Simulation summary

gas-phase reaction RhCl(CO)2 + H2 → RhH(CO)2 + HCl; ωB97M(2)//PBE0-D3(BJ) (remark: not checked against measurements; the saddle lies below the separated products; a lower saddle may have been missed; oxidative addition wasn't searched); ΔH‡ (298 K), one step, relative to separated reactants: 24.8 kJ mol⁻¹
Si substituting for Hf in a stack of amorphous HfO₂ sandwiched between TiN(001) electrodes, with 5.2 nm⁻² of excess O, 3.1 Å from the electrode's outer plane at interface 1, in the amorphous HfO2, at a site bonded to 1 N + 7 O, 8.6×10¹³ per cm²; r²SCAN (remark: one site in one model; the defect moves or rebonds away from this site; not checked against measurements); defect formation energy at the electrode's Fermi energy, with chemical potentials taken from Si and hcp Hf: 3.12 eV